Calculated properties

* MoWTiSi₆ (No. 42): PET-MAD-S 1.6 (machine-learned potential) bulk elastic modulus 174 GPa
* SnHf₂GeO₈ (No. 65): PET-OMAD-S (machine-learned potential) V/N 11.6 A^3/atom
* CdZnS2 (P3m1): PET-OMAD-S (machine-learned potential) mean phonon thermal conductivity κ_ph at a temperature of 300 K 6.984 W/(m K), phonon thermal conductivity κ_ph in the plane normal to c at room temperature 7.369 W/(m K), c-axis phonon thermal conductivity κ_ph at room temperature 6.216 W/(m K), isotopically pure lattice thermal conductivity κ_pure at room temperature, averaged over x, y and z 7.230 W/(m K)
* GaNaSe₂O₈ (No. 12): DFT-PBEsol static dielectric constant 8.7